When a 5-atom Mn cluster on TiN(111) capped by 1 ML F occupying the N sites of the following layer (lowest-energy 3D or upright configuration) is calculated with r2SCAN+rVV10 (remark: an idealized termination), the min. d(Mn–Mn), intracluster is 2.60 Å, the nearest-neighbor distance to a surface F atom is 2.10 Å, the Σq_Bader over the cluster atoms is 0.99 e, the net Hirshfeld spin moment of the cluster is 3.7 μB and the cluster–substrate binding energy excluding the relaxation of the detached cluster (positive = bound) is 1.50 eV.
When Mn_3 on the (101) surface of α-cristobalite SiO₂ bearing 4.9 F atoms per nm² (lowest-energy 3D or upright configuration) is calculated with r2SCAN+rVV10, the min. d(Mn–Mn), intracluster is 2.54 Å, the nearest-neighbor distance to a surface F atom is 2.02 Å, the Σq_Bader over the cluster atoms is 1.24 e, the net Hirshfeld spin moment of the cluster is 4.7 μB and the cluster–substrate binding energy excluding the relaxation of the detached cluster (positive = bound) is 1.21 eV.
We ran r2SCAN+rVV10 on Mn_2 on Ru(0001) with 1 ML of H in fcc hollows (most favorable lying-down configuration) and found that its min. d(Mn–Mn), intracluster is 2.61 Å, its nearest-neighbor distance to a surface H atom is 1.97 Å, its Σq_Bader over the cluster atoms is 1.30 e, its net Hirshfeld spin moment of the cluster is 0.0 μB and its cluster–substrate binding energy excluding the relaxation of the detached cluster (positive = bound) is 4.87 eV.